Calculated properties

PbBi2Se4 (space group R-3m, #166) / HSE06+D3 / net spin moment: 0.0 μB per atom
B2 nickel monoaluminide (space group Pm-3m, #221) / r2SCAN / net spin moment: 0.0 μB per atom
Ti2Rh6B (space group Fm-3m, #225) / r2SCAN / net spin moment: 0.0 μB per atom
Tm4Mn4Sn7 (space group I4/mmm, #139) / r2SCAN (remark: 4f moments left out) / net spin moment: 0.0 μB per atom
Cu2ZnIn2S5 (space group Cm, #8) / HSE06 / net spin moment: 0.0 μB per atom
Tc2Si (space group I4/mmm, #139) / r2SCAN / net spin moment: 0.0 μB per atom
Sc3Te2S2 (space group C2/m, #12) / r2SCAN / net spin moment: 0.0 μB per atom
SrGaTaO5 (space group C2/c, #15) / r2SCAN / net spin moment: 0.0 μB per atom
In4SbS8 (space group F-43m) / r2SCAN+rVV10 / net spin moment: 0.0 μB per atom
dicesium trisulfide (Cs2S3) (space group Cmc2_1, #36) / r2SCAN+rVV10 / net spin moment: 0.0 μB per atom
CuGaSiSe4 (space group I-4) / r2SCAN / net spin moment: 0.0 μB per atom
cesium hexabromostannate (Cs2SnBr6) (space group Fm-3m, #225) / HSE06 / net spin moment: 0.0 μB per atom
CuGePS (space group Pca2_1, #29) / r2SCANh / net spin moment: 0.0 μB per atom
ScSbTe (space group Pnma, #62) / r2SCAN+rVV10 / net spin moment: 0.0 μB per atom
LaAl5 (space group P6/mmm, #191) / r2SCAN / net spin moment: 0.0 μB per atom
Sr2La2MgZr3O12 (space group P1, #1) / r2SCAN / net spin moment: 0.0 μB per atom
Ag2CdSiSe4 (space group I-4, #82) / r2SCAN+rVV10 / net spin moment: 0.0 μB per atom
calcium hafnate (CaHfO3) (space group R3c, #161) / r2SCAN / net spin moment: 0.0 μB per atom
LaAuO2 (space group P2_1/m, #11) / r2SCAN / net spin moment: 0.0 μB per atom
FeAsS (space group P21/c) / r2SCAN+rVV10 / net spin moment: 0.0 μB per atom
HoNi5B2 (space group Immm, #71) / r2SCAN+rVV10 (remark: 4f moments left out) / net spin moment: 0.0 μB per atom
Hf2PdH2 (space group I4/mmm, #139) / r2SCAN / net spin moment: 0.0 μB per atom
Ca3Ir4Ge4 (space group I-43m, #217) / r2SCAN / net spin moment: 0.0 μB per atom
silicon monoselenide (SiSe) (space group R3m, #160) / r2SCAN+D4 / net spin moment: 0.0 μB per atom